low-density amorphous structure of InGaZnO4 at 5.53 grams per cubic centimetre, 24 Zn atoms, defect-free, melt-quenched sample 4 by r2SCAN (remark: such values missed their lab check; a learned potential made the glass) -> site-averaged absolute value of C_Q for ⁶⁷Zn (all Zn sites) 23.3 MHz, magnitude of the ⁶⁷Zn quadrupole coupling constant C_Q averaged over the 22 atoms with 4 O nearest neighbors 23.8 MHz